[r2SCAN] nitrogen at the Σ7 (21-30)[0001] symmetric tilt grain boundary in hcp ruthenium, most stable site, solute coverage of 1 atom per 0.61 nm²: d_min(N-Ru) at the N solute = 1.93 Å, q_Bader of the N solute = -1.04 e, V_Voronoi of the N solute = 10.3 Å³
[DD-r²SCAN] zinc-blende SiGe in F-43m, native Ge interstitial, ordered alloy, lowest-energy configuration for each charge state (remark: the same atoms are lower as another defect; not checked against measurements): lowest eigenvalue of the elastic dipole tensor in charge state 0 (positive for lattice expansion) = 5.3 eV, intermediate principal elastic dipole component, charge 0 (sign convention: positive = expansive) = 7.6 eV, largest eigenvalue of the defect force-dipole tensor at charge 0 (positive when the defect expands the lattice) = 16.1 eV
[r²SCAN+rVV10] one Re atom on free-standing monolayer 1H-MoS2 with two neighbouring empty S columns, at its deepest site: distance from the sheet's mid-plane = 0.35 Å, Bader partial charge of rhenium = 0.14 e, Hirshfeld moment on Re = 0.31 Bohr magnetons, total spin magnetic moment = 1 Bohr magnetons, nearest-neighbor Re–S distance = 2.31 Å, nearest-neighbor Re–Mo distance = 2.45 Å
[PBEsol] Σ97 (940)[001] symmetric tilt grain boundary in fcc Cu (remark: not checked against measurements): interfacial work of separation = 2.93 J/m^2
[r2SCAN] amorphous oxide with a metal composition of In:Ga:Zn = 1:3:6, O atom (bonded to 2 Ga and 1 Zn; 3.94 Å from the defect) at an O vacancy holding two H (charge 0; as two H on metals; the missing O was bonded to 1 In, 1 Ga and 1 Zn; nearest metals Ga at 2.2 Å, Zn at 2.2 Å, In at 2.3 Å, Zn at 3.3 Å and Zn at 3.5 Å) (remark: such values missed their lab check; a learned potential made the glass): ¹⁷O quadrupolar coupling constant C_Q = 5.76 MHz, asymmetry parameter η of the electric field gradient tensor = 0.58
[rev-vdW-DF2 with HSE06 band edges] B3 AlAs, Bi at the As position, each chemical potential set to the energy per atom of the pure element (remark: not checked against measurements): defect formation energy at mid-gap = 1.77 eV, preferred defect charge q with the electron chemical potential at mid-gap = 0.00 e
[HSE06] tetragonal MgF2, P at the Mg position: maximum stable charge state = 3 e, lower end of the stable charge-state range = -3 e
[scalar-relativistic r²SCAN] isolated neutral Cl–Mo diatomic system, projectile: Cl, target: Mo at rest, energy: lab frame, scattering: classical, potential: repulsive part, state: lowest found (remark: not checked against measurements): cross-section for nuclear stopping at an energy of 137 eV = 212 eV Å², cross-section for nuclear stopping at an energy of 411 eV = 389 eV Å², cross-section for nuclear stopping at an energy of 1369 eV = 659 eV Å², cross-section for nuclear stopping at an energy of 4108 eV = 950 eV Å²
[r²SCAN on HSE06 geometries] α-GaN, H interstitial, charge 0, spin 1/2, about C3v symmetry, nucleus: Ga with 4 N at 1.94 to 1.95 Å, 4.06 Å from the atom with the most spin, mean of 3 alike (remark: this charge is never the stable one): ⁶⁹Ga quadrupole coupling constant = 2.45 MHz, spin density integrated over the atom's Voronoi cell = 0.014 electrons
[r2SCAN] NiSi in Pnma, free-standing [001] NW (diameter 0.74 nm), 20-atom Ni10Si10 repeat unit (remark: not checked against measurements; partly reconstructed from the ideal cut): excess energy with respect to bulk at 0 K = 0.859 eV atom⁻¹, (E − E_bulk)/A at 0 K (A the nominal surface area) = 2.13 J/m^2
[LAK on r²SCAN geometries] a-InGaZnO4 (low density, 5.24 g/cc), O atom (bonded to 2 In, 1 Ga and 1 Zn; 3.96 Å from the defect) at interstitial H (charge +1; as a hydroxyl; nearest metals Zn at 2.4 Å, In at 2.5 Å, In at 2.7 Å, In at 2.7 Å and Zn at 3.6 Å) (remark: such values missed their lab check; a learned potential made the glass): ¹⁷O quadrupolar coupling constant C_Q = 2.29 MHz
[PBE0-D3(BJ)//ωB97X-D3(BJ)] OH⁻ formation from gaseous Fe(OH)2 by electron-induced ion-pair dissociation, leaving Fe(OH)⁺ (remark: not checked against measurements): 0 K thermochemical limit for the reaction = 10.47 eV
[r²SCAN+SOC] B20 RhSn, r2SCAN-optimized geometry: G/A (ballistic) across (001) = 0.151 ×10¹⁵ S/m², G/A (ballistic) across (110) = 0.154 ×10¹⁵ S/m², G/A (ballistic) across (111) = 0.155 ×10¹⁵ S/m²
[optB88-vdW//rev-vdW-DF2] Si adatom on Rh(211) precovered with 20.6 Si atoms per nm², simulation cell of 1.07 nm² in the surface plane (remark: the same calculation in rev-vdW-DF2 missed its lab check on clean surfaces; the surface itself rearranges; the layer rearranges into a lower form than its reference; an adsorbed state may be short-lived; the layer has a lower arrangement that the search missed): ΔE_form (ref. SiH4(g) and H2(g)) = 0.14 eV, E_ads − E_ads(clean surface), positive if weaker = 2.43 eV
[r²SCAN+rVV10] tricarbonyl(1,3-cyclohexadiene)ruthenium adsorbed on hydroxylated anatase TiO2(001), with 4.7 terminal OH per nm², molecular adsorption, coverage 0.78 nm⁻² (remark: the real surface's reconstruction is left out): sum of the net atomic Bader charges over the adsorbate = 0.00 e, vacuum level shift upon adsorption = -0.27 eV
[r²SCAN+rVV10 on r²SCAN geometries] HfN in Fm-3m, cleavage fracture on (100) planes, cleaved between atomic layers 2.26 Å apart, each surface terminated by both Hf and N (remark: not checked against measurements): relaxed cleavage energy (sum over both faces, 1×1 cell) = 4.01 J/m^2, unrelaxed work of separation (both surfaces combined) = 4.46 J/m^2, critical stress σ_c for rigid cleavage, estimated at the r²SCAN peak-stress opening = 34.9 GPa